Computed values

formula & symmetry & system & method & remark & result \\
\hline
CrRhNi$_2$ & F222 & -1.2% biaxial strain in the (001) plane & r²SCAN & doubtful & density of states within about 0.4 eV of the Fermi energy 1.126 states/eV per atom; maximum local spin moment 2.678 Bohr magnetons; average of the two in-plane principal stresses (tension taken as positive) -3.793 GPa \\
BaIn & Cmcm & - & HSE06 & doubtful: it relaxed to a cell whose proportions differ from the given one's by over 8% & theoretical energy band gap 0.00 eV \\
Ba2MgSeO6 & Fm-3m & -1.2% biaxial strain in the (001) plane & PBEsol & - & volume 12.3 Å^3/atom \\
Ca$_2$ScTaO$_6$ & P4/mmm & - & r²SCAN & - & volume 12.9 Å^3/atom \\
RbZnCO$_3$F & P$\bar{6}$m2 & - & LDA & doubtful & harmonic mean of the directional hole effective masses 2.429 m0 \\
Ta$_2$MoCo$_8$Ni & P3m1 & - & PET-OMat-S (machine-learned potential) & - & lowest Γ-point phonon frequency excluding acoustic modes (imaginary reported as negative) -41.55 cm-1 \\
C12H8Br2AuN4 & #2 & 7.5 GPa & PBEsol+D3 & doubtful: the average over energy may be far from the value at the Fermi level itself, and can even change the other way & density of states within about 0.4 eV of the Fermi energy 0.103 states/eV per atom \\
Ta$_2$W$_3$CrN$_6$ & C2/m & - & BEEF-vdW & - & volume 10.2 Å^3/atom \\